At the DFT (PBE) level, a neutral Y vacancy in Y2GeSiO7 in Cm (33-atom cell, from the pure elements) shows a defect formation energy of 14.30 eV.
At the SCAN level, a neutral sulfur antisite on the germanium site (S$_{\mathrm{Ge}}$) (site 3 of 3) in Ge$_3$STe$_2$ in Cm, monoclinic (24 atoms per supercell, pure elements as reference) (remark: doubtful: it includes the strain energy of another functional's geometry) shows a defect formation energy of 1.11 eV.
According to SevenNet-0+D3(BJ) (machine-learned potential), a neutral Zn vacancy in chalcopyrite ZnGeAs2 in I-42d (32-atom cell, from the pure elements) has a defect formation energy of 1.15 eV.
At the optB86b-vdW level, a neutral gallium vacancy defect (Vac$_{\mathrm{Ga}}$) (site 3 of 3) in Ga$_3$InSSe$_3$ in P3m1, trigonal (32 atoms per supercell, pure elements as reference) (remark: doubtful: it includes the strain energy of another functional's geometry) shows a defect formation energy of 2.43 eV.
At the SevenNet-0 (machine-learned potential) level, a neutral fluorine vacancy defect (Vac$_{\mathrm{F}}$) (site 2 of 3) in ordered Na$_{0.8}$Li$_{0.2}$F in R$\bar{3}$m, rhombohedral (30 atoms per supercell, pure elements as reference) shows a defect formation energy of 5.38 eV.
At the PET-MAD-S 1.6 (machine-learned potential) level, a neutral nitrogen vacancy defect (Vac$_{\mathrm{N}}$) (next to 1 Hf, 3 Nb and 2 Ta) in HfN$_6$Nb$_4$Ta in Pm, monoclinic (24 atoms per supercell, pure elements as reference) shows a defect formation energy of 2.17 eV.
According to SevenNet-l3i5 (machine-learned potential), a neutral oxygen vacancy defect (Vac$_{\mathrm{O}}$) (site 4 of 4) in LaO$_8$Ta$_2$Y in C2, monoclinic (24 atoms per supercell, pure elements as reference) has a defect formation energy of 6.78 eV.
At the DFT (LDA) level, a neutral zirconium vacancy defect (Vac$_{\mathrm{Zr}}$) in ordered Hf$_{0.5}$Zr$_{0.5}$C in Pmmn, orthorhombic (32 atoms per supercell, pure elements as reference) shows a defect formation energy of 9.57 eV.